Task: estimate the PBE0-D3(BJ)//ωB97X-D3(BJ) result for the gas-phase dissociative ionization e⁻ + Mn(OH)(CO)3 → Mn(CO)3 + OH⁺ + 2 e⁻ (remark: not checked against measurements; the double hybrid and the other functionals disagree).
Answer: thermochemical onset at 0 K 16.85 eV

Q: What does B2GP-PLYP-D3(BJ)//ωB97X-D3(BJ) give for the gas-phase dissociative ionization e⁻ + ZrPhCl3 → ZrPhCl2⁺ (rearranged) + Cl + 2 e⁻ (remark: not checked against measurements)?
A: The thermochemical onset at 0 K is 11.78 eV.

Task: estimate the CCSD(T)//ωB97X-D3(BJ) result for the gas-phase ion-pair formation e⁻ + Rh(C4H6) → Rh⁻ + 1,3-C4H6⁺ + e⁻ (ligand: butadiene) (remark: not checked against measurements; some of this molecule's thresholds have a large triples correction; an atom's spin-orbit lowering may be too small).
Answer: thermochemical onset at 0 K 10.05 eV

Q: What does ωB97M-V//ωB97X-D3(BJ) give for Cl⁺ fragment ion production via e⁻ + SiCl2Br → SiClBr + Cl⁺ + 2e⁻ in the gas phase (remark: not checked against measurements)?
A: The thermochemical onset at 0 K is 15.72 eV.

Q: What does B2GP-PLYP-D3(BJ)//ωB97X-D3(BJ) give for the dissociation of an isolated AlF(OH)2 molecule into Al(OH)2 and F⁻ upon capture of a free electron (remark: not checked against measurements)?
A: The thermochemical onset at 0 K is 3.36 eV.

Q: What does B2GP-PLYP-D3(BJ)//ωB97X-D3(BJ) give for the gas-phase dissociative electron attachment e⁻ + WCl2(OH) → WCl2⁻ + OH (remark: not checked against measurements; a ground state's spin is unsure)?
A: The thermochemical onset at 0 K is 2.87 eV.

Q: What does B2GP-PLYP-D3(BJ)//ωB97X-D3(BJ) give for the dissociation of an isolated CoOF2 molecule into CoF2 and O⁻ upon capture of a free electron (remark: not checked against measurements)?
A: The thermochemical onset at 0 K is 1.04 eV.

Task: estimate the PBE0-D3(BJ)//ωB97X-D3(BJ) result for the gas-phase dissociative electron attachment e⁻ + BuPO3H2 → CH3CH2CH2CH2PO2OH⁻ + H (parent molecule: butylphosphonic acid) (remark: not checked against measurements).
Answer: thermochemical onset at 0 K 0.84 eV

Q: What does PBE0-D3(BJ)//ωB97X-D3(BJ) give for dissociative electron capture by SrF to give Sr + F⁻ in the gas phase (remark: not checked against measurements)?
A: The thermochemical onset at 0 K is 2.31 eV.

Q: What does r²SCAN-D4//ωB97X-D3(BJ) give for the gas-phase dissociative ionization e⁻ + Te(OH)(OEt) → Te(OH)⁺ + OEt + 2 e⁻ (remark: not checked against measurements; a structure keeps a stray imaginary mode)?
A: The thermochemical onset at 0 K is 10.71 eV.

Q: What does PBE0-D3(BJ)//ωB97X-D3(BJ) give for the gas-phase ion-pair process e⁻ + ZrCl(OH) → ZrCl⁺ + OH⁻ + e⁻ (remark: not checked against measurements; a ground state's spin is unsure)?
A: The thermochemical onset at 0 K is 10.55 eV.

Task: estimate the B2GP-PLYP-D3(BJ)//ωB97X-D3(BJ) result for the reaction CoBr(CO)(g) + e⁻ → CoBr⁻(g) + CO(g) (remark: not checked against measurements; a ground state's spin is unsure).
Answer: thermochemical onset at 0 K 0.91 eV

Q: What does PBE0-D3(BJ)//ωB97X-D3(BJ) give for the negative-ion formation pathway Ru(O2CH) + e⁻ → O2CH⁻ + Ru in the gas phase (remark: not checked against measurements; an atom's spin-orbit lowering may be too small)?
A: The thermochemical onset at 0 K is 0.22 eV.

Task: estimate the B2GP-PLYP-D3(BJ)//ωB97X-D3(BJ) result for the gas-phase ion-pair process e⁻ + Zn(SH)2 → Zn(SH)⁺ + SH⁻ + e⁻ (remark: not checked against measurements).
Answer: thermochemical onset at 0 K 9.47 eV

Task: estimate the CCSD(T)//ωB97X-D3(BJ) result for the gas-phase dissociative electron attachment e⁻ + Hf(SH)4 → Hf(SH)3⁻ (rearranged) + SH (remark: not checked against measurements).
Answer: thermochemical onset at 0 K 0.48 eV

Q: What does PBE0-D3(BJ)//ωB97X-D3(BJ) give for the gas-phase dissociative electron attachment e⁻ + MoMe2 → MoMe + CH3⁻ (remark: not checked against measurements)?
A: The thermochemical onset at 0 K is 2.36 eV.